DFT-PBEsol run on W₂NbZrGe₂ (P4mm) finished: theoretical electronic band gap = 0.00 eV
DFT-PBEsol run on Tl₂Li₂STe₂Se (C2) finished: speed of sound (longitudinal, polycrystalline) = 2.784 km/s, S-wave velocity of the polycrystalline material = 1.425 km/s, Θ_D (elastic) = 155.2 K
DFT-r2SCAN run on Al₃YN₄ (I4̄2m) finished: static dielectric constant = 10.3
DFT-PBEsol run on AlHg₂AgSe₄ (I4̄2m) (remark: without LO-TO splitting) finished: top zone-centre optical mode = 335 cm⁻¹